With mTASK, we obtain for tetragonal BiOBr (-4.5% biaxial strain in the (001) plane) a median optical transition energy of 7.536 eV.